Computed values

We ran r²SCAN on BeCdO2 in Pmn21, orthorhombic and found that its energy of formation is -1.95 eV/atom.

We ran GGA-PBEsol on H4Lu2Te in R-3m, rhombohedral and found that its elastic constant C13 is 31.23 GPa, its elastic constant C33 is 195.1 GPa, its elastic constant C44 is 53.41 GPa, its Poisson's ratio (Hill average) is 0.200, its longitudinal speed of sound in a polycrystal is 4.307 km/s and its transverse speed of sound in a polycrystal is 2.639 km/s.

We ran HSE on Mg5ZnSSe2Te3 in Pm (remark: doubtful: it includes the strain energy of another functional's geometry) and found that its energy of mixing from Zn6SSe2Te3 and Mg6SSe2Te3 in the Pm structure is 16.34 meV/atom.

We ran BEEF-vdW on RbBa2O6At in R-3 and found that its volume is 19.3 Å³/atom.

We ran r²SCAN+D3(BJ) on YHgNS in R-3m (remark: doubtful: two programs disagree under rVV10) and found that its mean distance from the Hg site to its 4 nearest neighbours is 2.524 Å.

When magnesium metasilicate post-perovskite in Cmcm, orthorhombic (uniaxially strained by +1% along [010]) is calculated with DD-r²SCANH, the theoretical smallest direct gap is 8.893 eV. In experiments on unstrained MgSiO3 (enstatite, Pbca), the band gap is 8.8 eV (300 K, normal-incidence specular reflectance).

We ran r²SCAN on ordered AlP0.75Sb0.25 in R3m, rhombohedral (uniaxially strained by -1.2% along [0001]) and found that its volume is 22.4 Å³/atom.

We ran HSE on N4NbTi3 in Pmm2, orthorhombic and found that its net moment is 0.33 μB/atom.

When ordered Sn0.375Ge0.25Si0.375 in P3m1, trigonal is calculated with PET-OMat-S (machine-learned potential), the shear modulus (Hill average) is 24.33 GPa, the Young's modulus (Hill average) is 62.91 GPa, the elastic constant C11 is 83.61 GPa, the elastic constant C12 is 29.13 GPa, the elastic constant C13 is 31.04 GPa and the elastic constant C33 is 109.3 GPa.

We ran r²SCAN+rVV10 on AuPtW in I4mm, tetragonal and found that its volume is 15.8 Å³/atom.

We ran SevenNet-0 (machine-learned potential) on NVW in C2/m, monoclinic and found that its bulk modulus is 381 GPa.

We ran WC on InMgSrZn in R3m, rhombohedral and found that its energy of formation is -0.21 eV/atom.

We ran SCAN on B3In2P5 in Imm2, orthorhombic (in the unit cell of Ga2B3P5) and found that its density of states within about 0.2 eV of the Fermi level is 0.050 states/eV per atom.

When In3Te8Y3Zr in R-3m, rhombohedral is calculated with r²SCAN, the energy of formation is -1.14 eV/atom.

We ran HSE on Al3O6Sc in P-6m2, hexagonal and found that its energy of formation is -3.01 eV/atom.

When Zn2Cd3S2Te3 in Imm2 is calculated with PET-MAD-S 1.6 (machine-learned potential), the transverse speed of sound in a polycrystal is 1.838 km/s and the elastic Debye temperature is 201.4 K.

When AuClF2Rb in C2/m, monoclinic is calculated with PET-MAD-S 1.6 (machine-learned potential) (remark: doubtful: it relaxed to a cell whose proportions differ from the given one's by over 8%), the energy of formation is -1.70 eV/atom.

When P2ScTi2Zr in I4mm, tetragonal is calculated with PET-MAD-S 1.6 (machine-learned potential), the volume is 16.4 Å³/atom.

When Ir2Ni in P-3m1 (+1% uniaxial strain along [11-20]) is calculated with HSE, the volume is 13.5 Å³/atom.

When Ag3Hg4 in I4/mmm, tetragonal is calculated with PET-OMat-S (machine-learned potential), the energy of formation is 0.08 eV/atom. In experiments on Ag3Hg4 (phase not stated), the formation enthalpy is -0.7 kcal/mol.

When LiFePb2O6 in R3 is calculated with r²SCAN, the energy of formation is -1.30 eV/atom.

We ran PET-MAD-S 1.6 (machine-learned potential) on Ta2TiN3 in P63/mmc and found that its shear modulus (Hill average) is 209.6 GPa, its Young's modulus (Hill average) is 503.8 GPa, its elastic constant C11 is 508.9 GPa, its elastic constant C12 is 131.4 GPa, its elastic constant C13 is 172.4 GPa and its elastic constant C33 is 573.3 GPa.

When NiPdZr4 in P4/mmm, tetragonal is calculated with r²SCAN+rVV10, the energy of formation is -0.37 eV/atom.

When CuFeZn2 in P4/mmm, tetragonal is calculated with LDA, the net moment is 0.53 μB/atom.